* SrMg6Ag2 (P4/mmm), K substituting for Sr, 1 in 4: DFT (r2SCAN) average distance from the impurity site to the 16 nearest atoms 3.657 Å, volume change per atom 0.496 %
* orthorhombic perovskite KNbO3, substitutional cadmium impurity at the potassium site, site fraction 1/6: AM05 (remark: doubtful: it includes the strain energy of another functional's geometry) ΔE_sub 3.18 eV
* ZnSiO3 (Ibam), Ni substituting for Si, 1 in 8: mTASK total spin magnetic moment of the cell 4 Bohr magnetons, largest atomic spin magnetic moment 2.201 Bohr magnetons
* V2CS (R-3m), P substituting for S, 1 in 7: hybrid DFT (HSE06) (remark: doubtful: it includes the strain energy of another functional's geometry) ΔE_sub 0.65 eV